First-principles data

1. homogeneous gas reaction in which CuI and TiCl$_{4}$ swap ligands to yield CuCl and TiCl$_{3}$I: collision-limit rate theory on ωB97M-V//ωB97X-D3(BJ) (remark: not checked against measurements; no saddle was found, and the real rate may be far lower; one step's saddle wasn't found in DFT) log10 P$_{rxn}$ per collision (upper limit, 100 °C, high-P limit) -7.2, log10 P$_{rxn}$ per collision (upper limit, 200 °C, high-P limit) -5.6, log10 P$_{rxn}$ per collision (upper limit, 300 °C, high-P limit) -4.6, log10 P$_{rxn}$ per collision (upper limit, 400 °C, high-P limit) -3.8
2. homogeneous gas reaction in which ZrCl$_{4}$ and Al(C$_{2}$H$_{5}$)$_{3}$ swap ligands to yield Zr(C$_{2}$H$_{5}$)Cl$_{3}$ and Al(C$_{2}$H$_{5}$)$_{2}$Cl: collision-limit rate theory on ωB97M-V//ωB97X-D3(BJ) (remark: not checked against measurements; no saddle was found, and the real rate may be far lower) log10 P$_{rxn}$ per collision (upper limit, 100 °C, high-P limit) -0.1, log10 P$_{rxn}$ per collision (upper limit, 200 °C, high-P limit) -0.1, log10 P$_{rxn}$ per collision (upper limit, 300 °C, high-P limit) -0.1
3. homogeneous gas reaction in which HfH$_{3}$(CH$_{3}$O) and BH$_{3}$ swap ligands to yield HfH$_{4}$ and BH$_{2}$OCH$_{3}$: collision-limit rate theory on ωB97M-V//ωB97X-D3(BJ) (remark: not checked against measurements; no saddle was found, and the real rate may be far lower; the pair may be trapped as a complex) log10 P$_{rxn}$ per collision (upper limit, 100 °C, high-P limit) -10.0, log10 P$_{rxn}$ per collision (upper limit, 200 °C, high-P limit) -7.9, log10 P$_{rxn}$ per collision (upper limit, 300 °C, high-P limit) -6.6, log10 P$_{rxn}$ per collision (upper limit, 400 °C, high-P limit) -5.7
4. homogeneous gas reaction in which SnHCl and BH$_{3}$ swap ligands to yield SnH$_{2}$ and BH$_{2}$Cl: collision-limit rate theory on ωB97M-V//ωB97X-D3(BJ) (remark: not checked against measurements; no saddle was found, and the real rate may be far lower; the pair may be trapped as a complex) log10 P$_{rxn}$ per collision (upper limit, 100 °C, high-P limit) -5.0, log10 P$_{rxn}$ per collision (upper limit, 200 °C, high-P limit) -3.9, log10 P$_{rxn}$ per collision (upper limit, 300 °C, high-P limit) -3.3, log10 P$_{rxn}$ per collision (upper limit, 400 °C, high-P limit) -2.8
5. homogeneous gas reaction in which Hf(CH$_{3}$)$_{3}$F and Al(CH$_{3}$)$_{3}$ swap ligands to yield Hf(CH$_{3}$)$_{4}$ and Al(CH$_{3}$)$_{2}$F: collision-limit rate theory on ωB97M-V//ωB97X-D3(BJ) (remark: not checked against measurements; no saddle was found, and the real rate may be far lower) log10 P$_{rxn}$ per collision (upper limit, 100 °C, high-P limit) -5.9, log10 P$_{rxn}$ per collision (upper limit, 200 °C, high-P limit) -4.6, log10 P$_{rxn}$ per collision (upper limit, 300 °C, high-P limit) -3.8, log10 P$_{rxn}$ per collision (upper limit, 400 °C, high-P limit) -3.3
6. the gas-phase ligand exchange Ti(C2H5)2F2 + Zn(C2H5)2 → Ti(C2H5)3F + Zn(C2H5)F: collision-limit rate theory on ωB97M-V//ωB97X-D3(BJ) (remark: not checked against measurements; no saddle was found, and the real rate may be far lower) log10 P$_{rxn}$ per collision (upper limit, 100 °C, high-P limit) -15.0, log10 P$_{rxn}$ per collision (upper limit, 200 °C, high-P limit) -11.8, log10 P$_{rxn}$ per collision (upper limit, 300 °C, high-P limit) -9.7, log10 P$_{rxn}$ per collision (upper limit, 400 °C, high-P limit) -8.3
7. homogeneous gas reaction in which HfHF$_{3}$ and BH$_{3}$ swap ligands to yield HfH$_{2}$F$_{2}$ and BH$_{2}$F: collision-limit rate theory on ωB97M-V//ωB97X-D3(BJ) (remark: not checked against measurements; no saddle was found, and the real rate may be far lower; the pair may be trapped as a complex) log10 P$_{rxn}$ per collision (upper limit, 100 °C, high-P limit) -10.5, log10 P$_{rxn}$ per collision (upper limit, 200 °C, high-P limit) -8.1, log10 P$_{rxn}$ per collision (upper limit, 300 °C, high-P limit) -6.6, log10 P$_{rxn}$ per collision (upper limit, 400 °C, high-P limit) -5.5